Simulation summary

[PBE] trigonal HfW₂MoN₄ [P3m1, No. 156]: mean atomic volume = 10.6 A^3/atom
[WC] CoAg [P-6m2], -2.4% uniaxial strain along [1-100]: magnetic moment = 0.87 μB/atom
[PET-OMAD-S (machine-learned potential)] rhombohedral TaNb₂WC₄ [R3m, No. 160]: formation energy from the elements = -0.44 eV per atom
[PBE] monoclinic BiSbTe₄ [C2/m, No. 12] (remark: doubtful: it includes the strain energy of another functional's geometry): formation energy from the elements = -0.05 eV per atom